First-principles data

The O atom (of those within 4 Å) whose 1s level changes most at an O vacancy holding one H (charge -1; with two electrons trapped on metals) in amorphous InGaZnO4 of low density (5.24 g/cm³) was studied in r2SCAN ΔSCF (remark: not checked against measurements; a learned potential made the glass; without the cell's charged background, about 0.2 eV higher per unit of positive charge; some sites may ionize in a larger cell; some sites include a lasting rearrangement of the glass; most sites are probably less stable than at charge +1), where its mean O 1s binding energy of 24 sites minus that of all O atoms in the defect-free film equals -0.25 eV, its lowest O 1s core-level shift among 24 sites, relative to the mean O 1s binding energy of the defect-free film equals -1.00 eV, its O 1s binding energy minus its mean over O atoms in the defect-free film, highest of 24 sites equals 0.45 eV, its mean O 1s binding-energy shift of the 3 sites coordinated by 2 Ga and 1 Zn, referenced to the mean for O in the defect-free film equals -0.26 eV, its mean O 1s binding-energy shift of the 3 sites coordinated by 2 In and 1 Ga, referenced to the mean for O in the defect-free film equals -0.20 eV and its mean O 1s binding-energy shift of the 3 sites coordinated by 1 In and 2 Ga, referenced to the mean for O in the defect-free film equals -0.26 eV.